[r2SCAN + one-dimensional multiphonon theory with HSE06 coupling] zinc-blende ZnS (space group F-43m), P on S's site, net spin 0 μB at charge +3 and 1 μB at charge +2 (remark: it has rearranged away from the named sites; one charge is never the lowest (negative U); one vibration describes it poorly; one charge would lose its carrier to a band; from an extrapolated curve; other routes probably dominate; such values missed their lab check badly, and real capture can be far faster): direct multiphonon electron capture cross-section at 300 K, charge state +3 = 2.7e-18 cm²
[r2SCAN + one-dimensional multiphonon theory with HSE06 coupling] beta-silicon nitride, Ge_Si-P_Si associate, total spin moment of 1 μB in the 0 charge state and 0 μB in the -1 charge state, with a metastable structure in the -1 charge state (remark: one charge is never the lowest (negative U); near or past the s-wave limit, so it only shows fast capture; such values missed their lab check badly, and real capture can be far faster): direct multiphonon electron capture cross-section at 300 K, charge state 0 = 1.7e-13 cm²
[HSE06 + one-dimensional multiphonon theory] alpha-Al2O3 (space group R-3c), Hf on Al's site next to interstitial H, net spin 1 μB at charge -1 and 0 μB at charge -2, in a metastable form at charge -1 (remark: such values missed their lab check badly, and real capture can be far faster): direct multiphonon electron capture cross-section at 300 K, charge state -1 = 6.9e-19 cm², direct multiphonon electron capture cross-section at 150 K, charge state -1 = 1.1e-19 cm², direct multiphonon electron capture cross-section at 450 K, charge state -1 = 1.7e-18 cm², electron trapping coefficient at 300 K via direct multiphonon emission, trap charge state -1 prior to capture = 1.3e-11 cm³/s, activation energy of the electron capture cross-section near 300 K, charge state -1 = 0.06 eV
[HSE06 + one-dimensional multiphonon theory] zinc selenide (ZnSe), point defect As_Se, total spin moment of 0 μB in the +1 charge state and 1 μB in the 0 charge state (remark: one vibration describes it poorly; from an extrapolated curve; such values missed their lab check badly, and real capture can be far faster): direct nonradiative multiphonon hole capture cross section at T = 300 K, initial charge state 0 = 5.3e-16 cm², direct nonradiative multiphonon hole capture cross section at T = 150 K, initial charge state 0 = 1.3e-18 cm², direct nonradiative multiphonon hole capture cross section at T = 450 K, initial charge state 0 = 3.4e-15 cm², hole capture coefficient C_p at 300 K by direct multiphonon capture, initial charge state 0 = 6.4e-09 cm³/s, activation energy of the hole capture cross section near 300 K for charge state 0 = 0.15 eV
[DD-r2SCAN + one-dimensional multiphonon theory with HSE06 coupling] gallium nitride (GaN), P_N-H_i associate, total spin moment of 1 μB in the 0 charge state and 0 μB in the -1 charge state, with a metastable structure in the 0 charge state (remark: one charge is never the lowest (negative U); such values missed their lab check badly, and real capture can be far faster): direct multiphonon electron capture cross-section at 300 K, charge state 0 = 2.2e-15 cm²
[DD-r2SCAN + one-dimensional multiphonon theory with HSE06 coupling] cubic yttria (space group Ia-3), point defect Sn_Y, at the Y site with 6 O neighbors (average distance 2.28 Å), spin moment 1 μB in the 0 charge state and 0 μB in the -1 charge state (remark: one charge is never the lowest (negative U); from an extrapolated curve; such values missed their lab check badly, and real capture can be far faster): direct multiphonon electron capture cross-section at 300 K, charge state 0 = 4e-16 cm²
[r2SCAN + one-dimensional multiphonon theory with HSE06 coupling] 4H-silicon carbide (space group P63mc), complex formed by Sc at the Si position and vanadium at the Si position, Si(k) and Si(k) sites, total magnetization 0 μ_B (q = 0) and 1 μ_B (q = -1), metastable structure at q = 0 (remark: other routes probably dominate; such values missed their lab check badly, and real capture can be far faster): direct multiphonon electron capture cross-section at 300 K, charge state 0 = 9.8e-19 cm², direct nonradiative multiphonon hole capture cross section at T = 300 K, initial charge state -1 = 1.3e-20 cm²
[HISS + one-dimensional multiphonon theory with HSE06 coupling] tetragonal STO, point defect Cr_Ti, total spin moment of 2 μB in the 0 charge state and 3 μB in the -1 charge state (remark: the carrier changes its orbital on the way; depends on the cell's size; may include a distortion of the host itself; such values missed their lab check badly, and real capture can be far faster): direct multiphonon electron capture cross-section at 300 K, charge state 0 = 8.7e-19 cm²
[HISS + one-dimensional multiphonon theory with HSE06 coupling] A-lanthana, point defect Bi_La, total spin moment of 0 μB in the +2 charge state and 1 μB in the +1 charge state (remark: one charge is never the lowest (negative U); one vibration describes it poorly; other routes probably dominate; such values missed their lab check badly, and real capture can be far faster): direct multiphonon electron capture cross-section at 300 K, charge state +2 = 2.1e-24 cm²
[HSE06 + one-dimensional multiphonon theory] diamond cubic Si (space group Fd-3m), Au on Si's site next to Se on Si's site, net spin 1 μB at charge 0 and 0 μB at charge -1 (remark: from an extrapolated curve; such values missed their lab check badly, and real capture can be far faster): direct multiphonon electron capture cross-section at 300 K, charge state 0 = 3.3e-15 cm², direct multiphonon electron capture cross-section at 150 K, charge state 0 = 5.8e-15 cm², direct multiphonon electron capture cross-section at 450 K, charge state 0 = 2.3e-15 cm², electron trapping coefficient at 300 K via direct multiphonon emission, trap charge state 0 prior to capture = 6.9e-08 cm³/s, activation energy of the electron capture cross-section near 300 K, charge state 0 = -0.02 eV
[HISS + one-dimensional multiphonon theory with HSE06 coupling] rutile TiO2 (space group P42/mnm), Pt on Ti's site, net spin 2 μB at charge +2 and 1 μB at charge +1 (remark: the spin is unsure; the carrier changes its orbital on the way; depends on the cell's size; the host also self-traps holes; from an extrapolated curve; such values missed their lab check badly, and real capture can be far faster): direct nonradiative multiphonon hole capture cross section at T = 300 K, initial charge state +1 = 2e-15 cm²
[HISS + one-dimensional multiphonon theory with HSE06 coupling] monoclinic gallium(III) oxide, Be_Ga-V_O associate, 4 O around the Ga site (mean 1.84 Å) and 3 Ga around the O site (mean 1.91 Å), M = 1 μ_B for charge 0, 0 μ_B for charge -1, charge -1 in its metastable form (remark: one charge is never the lowest (negative U); such values missed their lab check badly, and real capture can be far faster): direct multiphonon electron capture cross-section at 300 K, charge state 0 = 1.7e-14 cm²
[HISS + one-dimensional multiphonon theory with HSE06 coupling] wurtzite AlN (space group P63mc), vanadium (V, which isn't a vacancy) on Al's site, net spin 1 μB at charge +1 and 2 μB at charge 0 (remark: other routes probably dominate; depends on where the coupling is taken; such values missed their lab check badly, and real capture can be far faster): direct nonradiative multiphonon hole capture cross section at T = 300 K, initial charge state 0 = 1.5e-21 cm²
[HSE06 + one-dimensional multiphonon theory] zircon (ZrSiO4), point defect V_Si, total spin moment of 0 μB in the -2 charge state and 1 μB in the -3 charge state, with a metastable structure in the -3 charge state (remark: one charge is never the lowest (negative U); the repulsion is overstated; such values missed their lab check badly, and real capture can be far faster): direct multiphonon electron capture cross-section at 300 K, charge state -2 = 3.1e-22 cm², direct multiphonon electron capture cross-section at 150 K, charge state -2 = 2.2e-24 cm², direct multiphonon electron capture cross-section at 450 K, charge state -2 = 3.1e-21 cm², electron trapping coefficient at 300 K via direct multiphonon emission, trap charge state -2 prior to capture = 1.7e-15 cm³/s, activation energy of the electron capture cross-section near 300 K, charge state -2 = 0.16 eV
[HISS + one-dimensional multiphonon theory with HSE06 coupling] baddeleyite (zirconium dioxide), point defect As_O, O site with 3 Zr ligands, mean bond length 2.09 Å, net spin moment 0 μB when the charge is +5 and 1 μB when it is +4, metastable geometry at charge +4 (remark: it has rearranged away from the named sites; one charge is never the lowest (negative U); from an extrapolated curve; other routes probably dominate; depends on where the coupling is taken; such values missed their lab check badly, and real capture can be far faster): direct multiphonon electron capture cross-section at 300 K, charge state +5 = 6.6e-19 cm²
[r2SCAN + one-dimensional multiphonon theory with HSE06 coupling] C (space group Fd-3m), vacancy of C next to a vacancy of C, net spin 1 μB at charge +1 and 2 μB at charge 0 (remark: the spin is unsure; a real capture probably passes through an excited state; from an extrapolated curve; other routes probably dominate; such values missed their lab check badly, and real capture can be far faster): direct nonradiative multiphonon hole capture cross section at T = 300 K, initial charge state 0 = 8.1e-20 cm²
[HISS + one-dimensional multiphonon theory with HSE06 coupling] rutile tin dioxide, point defect Pt_Sn, total spin moment of 1 μB in the +1 charge state and 0 μB in the 0 charge state (remark: such values missed their lab check badly, and real capture can be far faster): direct nonradiative multiphonon hole capture cross section at T = 300 K, initial charge state 0 = 6.6e-15 cm²
[HISS + one-dimensional multiphonon theory with HSE06 coupling] rutile germania, point defect Mn_Ge, total spin moment of 3 μB in the 0 charge state and 4 μB in the -1 charge state (remark: other routes probably dominate; such values missed their lab check badly, and real capture can be far faster): direct nonradiative multiphonon hole capture cross section at T = 300 K, initial charge state -1 = 5.7e-24 cm²
[DD-r2SCAN + one-dimensional multiphonon theory with HSE06 coupling] IGZO (InGaZnO4) (space group P2/m), Sn_Ga-V_Ga associate, cation-ordered structure, total magnetic moment 2 μB for q = 0 and 1 μB for q = -1 (remark: one charge is never the lowest (negative U); the spin is unsure; from an extrapolated curve; other routes probably dominate; such values missed their lab check badly, and real capture can be far faster): direct nonradiative multiphonon hole capture cross section at T = 300 K, initial charge state -1 = 2.7e-16 cm²
[r2SCAN + one-dimensional multiphonon theory with HSE06 coupling] magnesium oxide (MgO), point defect B_Mg, total spin moment of 0 μB in the +1 charge state and 1 μB in the 0 charge state (remark: from an extrapolated curve; near or past the s-wave limit, so it only shows fast capture; such values missed their lab check badly, and real capture can be far faster): direct multiphonon electron capture cross-section at 300 K, charge state +1 = 1.2e-13 cm²
[r2SCAN + one-dimensional multiphonon theory with HSE06 coupling] zinc blende Si0.5Ge0.5 (space group F-43m), point defect Ag_Si, atomically ordered alloy, net magnetization 2 μB/cell (q = -1), 1 μB/cell (q = -2) (remark: the spin is unsure; such values missed their lab check badly, and real capture can be far faster): direct multiphonon electron capture cross-section at 300 K, charge state -1 = 3.4e-19 cm²
[HSE06 + one-dimensional multiphonon theory] bixbyite In2O3 (space group Ia-3), Os on In's site, on the In site with 6 O neighbours at a mean 2.19 Å, net spin 2 μB at charge +3 and 3 μB at charge +2, in a metastable form at charge +2 (remark: from an extrapolated curve; other routes probably dominate; such values missed their lab check badly, and real capture can be far faster): direct multiphonon electron capture cross-section at 300 K, charge state +3 = 1.6e-18 cm², direct multiphonon electron capture cross-section at 150 K, charge state +3 = 2.1e-18 cm², direct multiphonon electron capture cross-section at 450 K, charge state +3 = 1.4e-18 cm², electron trapping coefficient at 300 K via direct multiphonon emission, trap charge state +3 prior to capture = 4.1e-11 cm³/s, activation energy of the electron capture cross-section near 300 K, charge state +3 = -0.01 eV
[HISS + one-dimensional multiphonon theory with HSE06 coupling] alpha-quartz silica (space group P3221), P_Si-P_Si associate, total spin moment of 1 μB in the +1 charge state and 0 μB in the 0 charge state (remark: one charge is never the lowest (negative U); one vibration describes it poorly; other routes probably dominate; such values missed their lab check badly, and real capture can be far faster): direct multiphonon electron capture cross-section at 300 K, charge state +1 = 2.9e-17 cm²
[HISS + one-dimensional multiphonon theory with HSE06 coupling] gallium arsenide (GaAs), B_Ga-V_As associate, total spin moment of 1 μB in the 0 charge state and 0 μB in the -1 charge state, with a metastable structure in the 0 charge state (remark: the same atoms are lower as another defect; a lower electronic state was found; the pair isn't bound at some charges; one vibration describes it poorly; such values missed their lab check badly, and real capture can be far faster): direct multiphonon electron capture cross-section at 300 K, charge state 0 = 6.8e-14 cm²
[HSE06 + one-dimensional multiphonon theory] zinc telluride (ZnTe), point defect Sb_Zn, total spin moment of 1 μB in the 0 charge state and 0 μB in the -1 charge state (remark: one vibration describes it poorly; such values missed their lab check badly, and real capture can be far faster): direct multiphonon electron capture cross-section at 300 K, charge state 0 = 1.6e-18 cm², direct multiphonon electron capture cross-section at 150 K, charge state 0 = 5.2e-19 cm², direct multiphonon electron capture cross-section at 450 K, charge state 0 = 3.1e-18 cm², electron trapping coefficient at 300 K via direct multiphonon emission, trap charge state 0 prior to capture = 5.3e-11 cm³/s, activation energy of the electron capture cross-section near 300 K, charge state 0 = 0.05 eV
[DD-r2SCAN + one-dimensional multiphonon theory with HSE06 coupling] cuprite copper(I) oxide, point defect Cl_O, total spin moment of 0 μB in the +1 charge state and 1 μB in the 0 charge state (remark: it has rearranged away from the named sites; one charge is never the lowest (negative U); one vibration describes it poorly; such values missed their lab check badly, and real capture can be far faster): direct nonradiative multiphonon hole capture cross section at T = 300 K, initial charge state 0 = 5.1e-20 cm²
[HISS + one-dimensional multiphonon theory with HSE06 coupling] monoclinic hafnia (space group P21/c), Ba_Hf-F_O associate, at the O site with 3 Hf neighbors (average distance 2.08 Å), spin moment 1 μB in the +2 charge state and 0 μB in the +1 charge state (remark: the host also self-traps holes; such values missed their lab check badly, and real capture can be far faster): direct nonradiative multiphonon hole capture cross section at T = 300 K, initial charge state +1 = 9.5e-17 cm²
[DD-r2SCAN + one-dimensional multiphonon theory with HSE06 coupling] CaF2 (space group Fm-3m), Y on Ca's site, net spin 1 μB at charge 0 and 0 μB at charge -1, in a metastable form at charge -1 (remark: one charge is never the lowest (negative U); such values missed their lab check badly, and real capture can be far faster): direct multiphonon electron capture cross-section at 300 K, charge state 0 = 8e-16 cm²
[HSE06 + one-dimensional multiphonon theory] zinc-blende InP (space group F-43m), Os on In's site, net spin 0 μB at charge +1 and 1 μB at charge 0 (remark: from an extrapolated curve; other routes probably dominate; such values missed their lab check badly, and real capture can be far faster): direct multiphonon electron capture cross-section at 300 K, charge state +1 = 2.1e-16 cm², direct multiphonon electron capture cross-section at 150 K, charge state +1 = 1.8e-16 cm², direct multiphonon electron capture cross-section at 450 K, charge state +1 = 1.9e-16 cm², electron trapping coefficient at 300 K via direct multiphonon emission, trap charge state +1 prior to capture = 8.5e-09 cm³/s, activation energy of the electron capture cross-section near 300 K, charge state +1 = 0.00 eV
[DD-r2SCAN + one-dimensional multiphonon theory with HSE06 coupling] hafnium silicate (HfSiO4) (space group I41/amd), point defect Ni_Hf, total spin moment of 2 μB in the -2 charge state and 1 μB in the -3 charge state (remark: the carrier changes its orbital on the way; the repulsion is overstated; such values missed their lab check badly, and real capture can be far faster): direct multiphonon electron capture cross-section at 300 K, charge state -2 = 2.2e-23 cm²
[DD-r2SCAN + one-dimensional multiphonon theory with HSE06 coupling] germanium (Ge), C_Ge-C_Ge associate, total spin moment of 0 μB in the -2 charge state and 1 μB in the -3 charge state, with a metastable structure in the -2 charge state (remark: a lower electronic state was found; the pair isn't bound at some charges; such values missed their lab check badly, and real capture can be far faster): direct multiphonon electron capture cross-section at 300 K, charge state -2 = 1.9e-16 cm²
[HSE06 + one-dimensional multiphonon theory] ordered Hf0.5Zr0.5O2 (space group Pc), point defect V_Hf, total spin moment of 1 μB in the -3 charge state and 0 μB in the -4 charge state (remark: one charge is never the lowest (negative U); the carrier changes its orbital on the way; the host also self-traps holes; from an extrapolated curve; near or past the s-wave limit, so it only shows fast capture; such values missed their lab check badly, and real capture can be far faster): direct nonradiative multiphonon hole capture cross section at T = 300 K, initial charge state -4 = 6.9e-14 cm², direct nonradiative multiphonon hole capture cross section at T = 150 K, initial charge state -4 = 1.4e-13 cm², direct nonradiative multiphonon hole capture cross section at T = 450 K, initial charge state -4 = 4.3e-14 cm², hole capture coefficient C_p at 300 K by direct multiphonon capture, initial charge state -4 = 5.1e-07 cm³/s, activation energy of the hole capture cross section near 300 K for charge state -4 = -0.03 eV